DFT results

At the r2SCAN meta-GGA level, CaCuZnSn2 in #119 shows a D(E_F) of 0.20 per eV per atom.
At the r2SCAN meta-GGA level, Mg2VPd9 in P4/mmm shows a D(E_F) of 0.84 per eV per atom.
At the r2SCAN meta-GGA level, BaTl2 in #194 shows a D(E_F) of 0.12 per eV per atom.
At the r2SCAN meta-GGA level, Zn5Ga4 in I4/mmm shows a D(E_F) of 0.35 per eV per atom.
According to r2SCAN meta-GGA, Y3IrZn3 in #12 has a D(E_F) of 0.77 per eV per atom.
At the r2SCAN meta-GGA level, La4YMg3 in #123 shows a D(E_F) of 0.80 per eV per atom.
According to r2SCAN meta-GGA, Li2TiOsO6 in #146 has a D(E_F) of 0.29 per eV per atom.
According to r2SCAN meta-GGA, Cu3Te2 in P21/m has a D(E_F) of 0.39 per eV per atom.